DFT results

## clean m-HfO2(001), Cl atom (in Cl4Ta; bonded to Ta; one of 2 alike) of reacted TaCl5 (split into Cl4Ta (on Hf and O) and Cl (on Hf)), θ = 0.95 nm⁻²
HSE06 ΔSCF on r2SCAN+rVV10 geometries results
remark: its lab check passed, but had no case like this; the surface is metastable, as it has a lower form; other products may be lower
core-level Cl 2p3/2 binding energy (from the vacuum level of the adsorbate-free surface, calibrated to one measured line): 204.00 eV